We ran r²SCAN on the (0001) facet of Mn$_{12}$Ge$_{5}$ [R32, No. 155] and found that its surface energy is 1.47 J/m2.
We ran r²SCAN+rVV10 on the (001) surface of Cd3ZnTe4 [I-42m] and found that its surface energy is 0.48 J/m2.
When the (311) surface of Mg6VO8 [Fm-3m] is calculated with r²SCAN (remark: may be polar), the surface energy is 1.78 J/m2.
We ran r²SCAN+rVV10 on the (012) facet of C$_{13}$H$_{7}$NF$_{4}$ [P$\bar{1}$, No. 2] and found that its surface energy is 0.12 J/m2.